First-principles data

DFT-r2SCAN gives BaIrRhSi2 [I-4m2] a σ_abs/V for a small spherical nanoparticle in water at λ = 400–700 nm of 19 μm²/μm³ and a σ_abs/V for a small spherical nanoparticle in water at λ = 700–1350 nm of 5.9 μm²/μm³. DFT-r2SCAN gives Pb2Pd [I4/mcm] a σ_abs/V for a small spherical nanoparticle in water at λ = 400–700 nm of 14 μm²/μm³ and a σ_abs/V for a small spherical nanoparticle in water at λ = 700–1350 nm of 3.1 μm²/μm³. DFT-r2SCAN predicts that GaPtY [Pnma] has a σ_abs/V for a small spherical nanoparticle in water at λ = 400–700 nm of 21 μm²/μm³ and a σ_abs/V for a small spherical nanoparticle in water at λ = 700–1350 nm of 6.9 μm²/μm³. DFT-r2SCAN gives AlGeZr4 [I422] a σ_abs/V for a small spherical nanoparticle in water at λ = 400–700 nm of 16 μm²/μm³ and a σ_abs/V for a small spherical nanoparticle in water at λ = 700–1350 nm of 5.8 μm²/μm³. DFT-r2SCAN gives NPdPtSr2 [P4/mmm] a σ_abs/V for a small spherical nanoparticle in water at λ = 400–700 nm of 24 μm²/μm³ and a σ_abs/V for a small spherical nanoparticle in water at λ = 700–1350 nm of 4.2 μm²/μm³. DFT-r2SCAN predicts that PPd2 [Pnma] has a σ_abs/V for a small spherical nanoparticle in water at λ = 400–700 nm of 19 μm²/μm³ and a σ_abs/V for a small spherical nanoparticle in water at λ = 700–1350 nm of 5.5 μm²/μm³. DFT-r2SCAN predicts that Pd6Sn2Te [P-62m] has a σ_abs/V for a small spherical nanoparticle in water at λ = 400–700 nm of 22 μm²/μm³ and a σ_abs/V for a small spherical nanoparticle in water at λ = 700–1350 nm of 5.2 μm²/μm³. DFT-r2SCAN predicts that Al5Mg3 [P6_3/mmc] has a σ_abs/V for a small spherical nanoparticle in water at λ = 400–700 nm of 5.5 μm²/μm³ and a σ_abs/V for a small spherical nanoparticle in water at λ = 700–1350 nm of 1.4 μm²/μm³. DFT-r2SCAN predicts that La2PtZn [Amm2] has a σ_abs/V for a small spherical nanoparticle in water at λ = 400–700 nm of 26 μm²/μm³ and a σ_abs/V for a small spherical nanoparticle in water at λ = 700–1350 nm of 5.3 μm²/μm³. DFT-r2SCAN gives Co4IrTi [F-43m] a σ_abs/V for a small spherical nanoparticle in water at λ = 400–700 nm of 12 μm²/μm³ and a σ_abs/V for a small spherical nanoparticle in water at λ = 700–1350 nm of 3.3 μm²/μm³. DFT-r2SCAN gives Ti10CuSb5 [I422] a σ_abs/V for a small spherical nanoparticle in water at λ = 400–700 nm of 16 μm²/μm³ and a σ_abs/V for a small spherical nanoparticle in water at λ = 700–1350 nm of 6.2 μm²/μm³. DFT-r2SCAN predicts that MgRaSi [P4/nmm] has a σ_abs/V for a small spherical nanoparticle in water at λ = 400–700 nm of 11 μm²/μm³ and a σ_abs/V for a small spherical nanoparticle in water at λ = 700–1350 nm of 1.7 μm²/μm³. DFT-r2SCAN predicts that GaNb2Ru3 [Cmmm] has a σ_abs/V for a small spherical nanoparticle in water at λ = 400–700 nm of 6.6 μm²/μm³ and a σ_abs/V for a small spherical nanoparticle in water at λ = 700–1350 nm of 3.4 μm²/μm³. DFT-r2SCAN predicts that In8La2Mg [P4/mmm] has a σ_abs/V for a small spherical nanoparticle in water at λ = 400–700 nm of 16 μm²/μm³ and a σ_abs/V for a small spherical nanoparticle in water at λ = 700–1350 nm of 3.0 μm²/μm³. DFT-r2SCAN gives MgRh5Y4 [P4/mmm] a σ_abs/V for a small spherical nanoparticle in water at λ = 400–700 nm of 24 μm²/μm³ and a σ_abs/V for a small spherical nanoparticle in water at λ = 700–1350 nm of 5.9 μm²/μm³. DFT-r2SCAN gives AuInSr2 [P2_1/m] a σ_abs/V for a small spherical nanoparticle in water at λ = 400–700 nm of 44 μm²/μm³ and a σ_abs/V for a small spherical nanoparticle in water at λ = 700–1350 nm of 5.8 μm²/μm³.